DFT (LDA) run on Hg3AsSe4I, 2D slab, isotropic in-plane strain of +2% (remark: doubtful) finished: CBM depth below vacuum = 3.8 eV
DFT-r2SCAN run on Al4Te2SeS, 2D slab (remark: doubtful) finished: CBM depth below vacuum = 3.6 eV
DFT-PBEsol run on Tl2O, 2D slab, isotropic in-plane strain of -1.5% finished: CBM depth below vacuum = 4.2 eV
DFT-r2SCAN run on MoW3Se6Te2, 2D slab, +1% in-plane uniaxial strain perpendicular to the shortest lattice vector (remark: doubtful) finished: CBM depth below vacuum = 3.4 eV
RPBE run on Zr4S5Se3, sheet, +1.6% biaxial strain in its plane finished: CBM depth below vacuum = 5.1 eV
DFT-HSE06 run on GeSe, 2D slab finished: CBM depth below vacuum = 3.4 eV
DFT-PBE run on GeBi2Te4, 2D slab (remark: doubtful) finished: CBM depth below vacuum = 4.3 eV
DFT-PBE run on Bi3SbTe6, 2D slab, isotropic in-plane strain of -1.2% finished: CBM depth below vacuum = 4.1 eV
PW91 run on HfSSe, 2D slab (remark: doubtful) finished: CBM depth below vacuum = 5.1 eV
DFT-PBEsol run on BiSbTe3, sheet, +3% biaxial strain in its plane finished: CBM depth below vacuum = 4.8 eV
DFT (LDA) run on Si3H, 2D slab, isotropic in-plane strain of +1% finished: CBM depth below vacuum = 4.1 eV
HSEsol run on PbSe, 2D slab, isotropic in-plane strain of +2.4% finished: CBM depth below vacuum = 3.3 eV
r²SCAN+rVV10 run on SnGeSb4Se8, 2D slab (remark: doubtful) finished: CBM depth below vacuum = 5.4 eV
r²SCAN+D3(BJ) run on WSeTe, 2D slab, isotropic in-plane strain of +2% (remark: doubtful) finished: CBM depth below vacuum = 4.3 eV
DFT-PBEsol run on GaS, 2D slab finished: CBM depth below vacuum = 3.8 eV
DFT-r2SCAN run on MoS2, 2D slab, uniaxial strain of +3% parallel to the shortest primitive vector, no Poisson relaxation finished: CBM depth below vacuum = 4.6 eV